Calculated properties

| Compound | Case | Functional | Remark | lg(k_fwd/s⁻¹) at 200 °C | lg(k_fwd/s⁻¹) at 300 °C | lg(k_fwd/s⁻¹) at 400 °C |
|---|---|---|---|---|---|---|
| elementary step MoOI2* + * → MoI2* + O* on Mo(111) | - | harmonic transition-state theory on RPBE//rev-vdW-DF2 | a bond is so stretched that an adsorbate may be little more than its pieces | 6.5 | 7.6 | 8.4 |
| reaction Ru(Me-amd)2(CO)2* → Ru(CH3NC(CH3)NCH2)(Me-amd)(CO)2* + H* on Ru(0001) precovered with 10.1 H per nm² | 1.59 nm² cell, Me-amd: N,N'-dimethylacetamidinate | harmonic transition-state theory on r2SCAN+rVV10//rev-vdW-DF2 | the same calculation in rev-vdW-DF2 missed its lab check on clean surfaces' barriers; the search may have missed a lower arrangement of the layer; may be too fast, as any rise to the separated fragments isn't counted | 4.2 | 5.6 | 6.6 |